Simulation summary

Crystal  Symmetry  Case  Method  Remark  Result
SrTiO₃ (strontium titanium oxide)  Amm2, orthorhombic  under biaxial strain of +2% in the (010) plane  MACE-MPA-0 (machine-learned potential)  -  strain-induced change in total energy 9.023 meV/atom; mean in-plane stress σ∥ (positive = tensile) 5.548 GPa
Ag₃Cu₄Al₃  P3m1, trigonal  under biaxial strain of +3% in the (0001) plane  PBEsol  -  average volume per atom 14.7 Å³ per atom
Ce₂NiSi₃  P6̄m2, hexagonal  uniaxial strain ∥ [112̄0]: -1.5%  PBEsol  -  average volume per atom 18.4 Å³ per atom
CoPt3Ni2  P2/m  -  PBEsol  -  enthalpy of formation -0.09 eV per atom
NbSnS2Se2  Cm  -  r2SCAN+D3(BJ)  -  theoretical VBM–CBM gap 0.00 eV
CsLaNF  R3m, rhombohedral  uniaxially strained by +3% along [112̄0], zero transverse strain  CHGNet 0.3.0 (machine-learned potential)  -  strain-induced change in total energy 4.857 meV/atom; uniaxial stress (tension positive) 1.925 GPa
VTa2MoSi8  P4/mmm  -  PET-OMat-S (machine-learned potential)  -  enthalpy of formation -0.41 eV per atom
NbMoCo₆  P6̄m2, hexagonal  uniaxial strain ∥ [0001]: -1.5%  PBE  doubtful  magnetization M 0.25 μ_B/atom
GeTe2  P42/nmc  -  PBE+D3(BJ)  -  enthalpy of formation 0.04 eV per atom
KCd₄P₃  R3̄m, rhombohedral  under biaxial strain of +3% in the (0001) plane  PBEsol  -  strain-induced change in total energy 13.62 meV/atom; mean in-plane stress σ∥ (positive = tensile) 2.952 GPa
TiWC  P3m1, trigonal  -  MS2  -  density of states within about 0.2 eV of the Fermi energy 0.274 states/eV per atom; mean Fermi velocity ⟨vF⟩ 2.247 10⁵ m/s
Sc₂PbHfO₆  R3̄, rhombohedral  at 3 GPa  PBEsol  -  theoretical VBM–CBM gap 3.15 eV
WSeTe  P3̄m1, trigonal  -  PET-OMat-S (machine-learned potential)  doubtful: it includes the strain energy of another functional's geometry  enthalpy of formation -0.25 eV per atom
Co₂TiRuSi₈  Pmm2, orthorhombic  -  AM05  -  density of states within about 0.4 eV of the Fermi energy 0.310 states/eV per atom
Sr₂H₂ClBr  P4mm, tetragonal  at 8 GPa  HSE06@PBE  -  theoretical VBM–CBM gap 4.44 eV
MnFeNi₂  Imm2, orthorhombic  under biaxial strain of -0.5% in the (100) plane  PBEsol  -  density of states within about 0.4 eV of the Fermi energy 1.361 states/eV per atom; max. atomic spin moment ms 2.232 μ_B; strain-induced change in total energy 0.438 meV/atom; mean in-plane stress σ∥ (positive = tensile) -1.331 GPa